{"formula": "orthorhombic Bi2TeO6", "sg": "Cmce", "case": "(100) in-plane biaxial strain of -3%", "xc": "DFT (r2SCAN)", "lattice parameter a [Å]": 5.495, "b-axis length [Å]": 16.15, "unit-cell parameter c [Å]": 5.225, "ρ [g/cc]": 9.189, "mean nearest-neighbour (NN) spacing [Å]": 2.052, "minimum distance from O to its nearest neighbors [Å]": 1.856}
{"formula": "tetragonal Ca2NiO3F", "sg": "P4/nmm", "xc": "DFT (LDA)", "total magnetic moment per atom [μB per atom]": 0.13}
{"formula": "tetragonal SrAuCuGe2", "sg": "I-4m2", "xc": "MACE-MPA-0 (machine-learned potential)", "average volume per atom [Å3/atom]": 20.7}
{"formula": "tetragonal Hf2Ti2IrCu", "sg": "P4/mmm", "case": "(001) in-plane biaxial strain of -1.2%", "xc": "hybrid DFT (HSE06)", "calculated E_g [eV]": 0.00}